DFT results

Compound; Space group; Case; Method; Average distance between the defect N atom and 2 neighboring Si atoms [angstrom]
α-quartz silicon(IV) oxide; P3_221; N_O center, C1-symmetric defect with net charge +1; RPBE at r²SCAN's lattice; 1.775